When In8As7P in F-43m is calculated with r2SCAN+rVV10, the ρ_calc is 5.51 g cm⁻³, the E_compound − E_competing phases is 2 meV atom⁻¹ and the cohesive energy (E_coh) is 3.24 eV/atom. When the (11-3) surface of Pt5B2 in C2/m is calculated with r²SCAN, the surface energy per unit area is 0.99 J/m^2. When Ge2 K1 Pt2 in C2/c, no. 15 is calculated with r²SCAN, the ρ_calc is 8.36 g cm⁻³, the E_compound − E_competing phases is -22 meV atom⁻¹, the cohesive energy (E_coh) is 4.52 eV/atom and the DOS at EF is 0.31 per eV per atom. We ran r²SCAN on O1 Sc6 Zr2 in P-3m1, no. 164 and found that its maximum local moment m_max is 0.89 μB, its saturation magnetization is 0.00 T and its magnitude of the spin polarization at the Fermi level is 0.00 %.